Simulation summary

Crystal; Space group; System; Method; Remark; Result
K6Li3Al3Sb2As4; C222; arsenic vacancy defect; a hydrogen-like model (on r²SCAN+rVV10's band mass); a hydrogen-like estimate; HSE06 donor ionization energy 0.02 eV
CuHgI3; C2221; hydrogen interstitial defect; the study of a defect in HSE06 (in r²SCAN+rVV10's lattice); -; "HSE06 donor ionization energy 0.75 eV; HSE06 depth of the defect's deepest level from the nearer band edge 0.75 eV"
Cu4Ga3AlTe8; P-4; hydrogen interstitial defect; the study of a defect in HSE06 (with r²SCAN+rVV10's lattice and size correction); -; "HSE06 donor ionization energy 1.04 eV; acceptor transition level of the defect above the valence band maximum (HSE06) 0.54 eV; HSE06 depth of the defect's deepest level from the nearer band edge 0.54 eV; HSE06 formation energy of H_i⁺ at the VBM (H2 gas reference) 1.57 eV"
InAl3Sb4; I-42m; hydrogen interstitial defect; the study of a defect in HSE06 (with r²SCAN's lattice and size correction); -; "HSE06 donor ionization energy 0.86 eV; acceptor transition level of the defect above the valence band maximum (HSE06) 0.73 eV; HSE06 depth of the defect's deepest level from the nearer band edge 0.73 eV; HSE06 formation energy of H_i⁺ at the VBM (H2 gas reference) 1.26 eV"